Calculated properties

* YLaPTe (#160): r²SCAN+rVV10 EFG tensor eigenvalue V_zz for La -0.66 ×10²¹ V/m², η_Q(La) 0.00, size of the La NMR quadrupolar coupling C_Q 3.29 MHz, position of the highest-frequency peak in the lanthanum NQR spectrum 0.706 MHz, EFG tensor eigenvalue V_zz for Y -1.80 ×10²¹ V/m², η_Q(Y) 0.00
* PdSnS4 (P2/m): r²SCAN+rVV10 energy above hull (E_hull) 54 meV/atom, cohesive energy of the solid 3.75 eV atom⁻¹, mass density 4.57 g/cm³, energy of formation including the spin-orbit interaction -0.376 eV atom⁻¹
* PaBa₂K₃S₆ (#12): r²SCAN+rVV10 NN Pa–S separation 2.67 Å, NN Ba–S separation 3.12 Å, NN K–S separation 3.14 Å
* Sn₂LaGe (#123): r2SCAN density of states at the Fermi energy 0.57 per eV per atom
* Cr2Zn2Al7 (C2/m): r2SCAN elastic modulus c46 3.4 GPa
* ZrNp₂S₆ (#12): r²SCAN+rVV10 shifted to the HSE06 gap refractive index n (λ → ∞) 2.86, high-frequency relative permittivity 8.19, n at 589 nm 3.66, zero-frequency electronic birefringence Δn(0) 0.319, Δn(589 nm) 0.785, lowest photon energy with direct absorption coefficient α_dir ≥ 1 μm⁻¹ 1.93 eV
* Al₂Ir₂Mn₂TiHf (#115): r2SCAN K/μ 2.41, longitudinal acoustic velocity 4.89 km s⁻¹, shear sound velocity 2.53 km s⁻¹, average speed of sound 2.83 km s⁻¹, Debye temp. 340 K, minimum lattice thermal conductivity 0.90 W/(m·K)
* TiMn₇Ca₇SrO₂₄ (#160): r²SCAN+U CBM effective mass 0.42 m₀
* K₂Mn₃(SO₄)₃(OH)₂·2H₂O (#36): r²SCAN+U ⟨q_Bader⟩(K) 0.90 e, ⟨q_Bader⟩(Mn) 1.60 e, ⟨q_Bader⟩(H) 0.62 e, ⟨q_Bader⟩(S) 4.07 e, ⟨q_Bader⟩(O) -1.41 e
* C₁₀H₈Cl₃N₃OS (#2): HSE06 calculated direct band gap 2.24 eV, calculated band gap including spin-orbit coupling 2.24 eV
* PdLa₂Te (#63): r²SCAN+rVV10 interband contribution to ε_2 at 0.5 eV 66, interband contribution to ε_2 at 0.75 eV 39, interband contribution to ε_2 at 1 eV 18, interband contribution to ε_2 at 1.25 eV 13, interband contribution to ε_2 at 1.5 eV 8.3, interband contribution to ε_2 at 2 eV 8.5
* AuScY₂O (#123): r2SCAN interband contribution to ε_2 at 0.5 eV 29, interband contribution to ε_2 at 0.75 eV 24, interband contribution to ε_2 at 1 eV 21, interband contribution to ε_2 at 1.25 eV 21, interband contribution to ε_2 at 1.5 eV 19, interband contribution to ε_2 at 2 eV 17
* BaSrVF6 (P-31c): r²SCAN+U net spin moment 0.33 μB/atom
* CaGeIrO₅ (#15): r2SCAN NN Ge–O separation 1.75 Å, NN Ir–O separation 1.91 Å, NN Ca–O separation 2.30 Å
* InSr₃P₃ (#64): r²SCAN+rVV10 ⟨q_Bader⟩(Sr) 1.44 e, ⟨q_Bader⟩(In) 0.69 e, ⟨q_Bader⟩(P) -1.67 e
* Bi₃Ti₄ (#220): r2SCAN unscreened plasma frequency 1.77 eV, root-mean-square Fermi velocity 2.29 ×10⁵ m/s, bulk resistivity × electron mean free path 39.2 ×10⁻¹⁶ Ω m²